Calculated properties

Formula, Symmetry, Functional, Remark, Bulk modulus [GPa], measured
ScTiPd3Au4, Cm, PET-MAD-S 1.6 (machine-learned potential), -, 132, -
MgGeSbAs, I2_12_12_1, DFT-r2SCAN, -, 51, -
rock-salt SnTe, Fm-3m, rVV10, -, 41, "bulk modulus 44.7 GPa (cubic, single crystal, 150 K, from single-crystal elastic constants)"
NbS2H, R3m, DFT (LDA), -, 65, -
Ag8Zn2Ga, C2/m, PET-OMat-S (machine-learned potential), -, 84, -
Cs4Cu3AgO4, Fmm2, MACE-MPA-0 (machine-learned potential), -, 23, -
ScBr2I, C2/m, PET-OMat-S+D3(BJ) (machine-learned potential), -, 16, -
Tl7InTe4, P3m1, PET-OMAD-S (machine-learned potential), -, 22, -
Fe2MnGeN, I4/mcm, DFT-r2SCAN, not the ground state; doubtful, 155, -
SrMg2PtIn, I4mm, DFT-PBEsol, -, 50, -
YScAgCu, F-43m, SevenNet-l3i5 (machine-learned potential), -, 70, -
K2MgZrS4, P2/m, PET-MAD-S 1.6 (machine-learned potential), -, 51, -
La4Al2O, I4/mmm, DFT-r2SCAN, -, 54, -
Mg3ZnSe4, P-43m, SOGGA, -, 52, -
Sc4AlN3, P6_3/mmc, DFT-PBEsol, -, 145, -
Ag6Cu, R-3m, DFT-PBEsol, -, 123, -
MnPtSeS3, Pm, rev-vdW-DF2, not the ground state; doubtful: it relaxed to a cell whose proportions differ from the given one's by over 8%, 47, -
Ru2Co3Ni, P3m1, DFT-PBEsol, -, 257, -
TaNbW2, P4/mmm, DFT-PBEsol, -, 258, -
WInO4, C2/m, PET-OMat-S (machine-learned potential), doubtful: it relaxed to a cell whose proportions differ from the given one's by over 8%, 182, -
TiWNi2Si2, P2_1/m, SevenNet-0 (machine-learned potential), -, 204, -
CaRuNiSi2, I-4m2, MACE-MPA-0 (machine-learned potential), -, 108, -
Co4Pt2Cu, R-3m, PET-OMat-S (machine-learned potential), -, 195, -
Ti5Pt, P2/m, DFT-PBEsol, -, 143, -
Zn2ZrTi2SnO10, Cm, rigid-ion Morse (force field), -, 157, -
Cu3Sc2InO6, C2/m, optPBE-vdW, -, 128, -
Y2ScRh3, P4/mmm, DFT-PBEsol, -, 131, -
Pd4NiAl5, P4/mmm, DFT-PBEsol, -, 172, -
TaCoNiAl, F-43m, DFT-PBEsol, -, 218, -
CaBi2F8, I4/mmm, DFT-PBEsol, -, 65, -
ZrTi2Pt3Si3, P3m1, SevenNet-0 (machine-learned potential), -, 154, -
In2Ga3AsSb4, Imm2, PET-OMAD-S (machine-learned potential), -, 47, -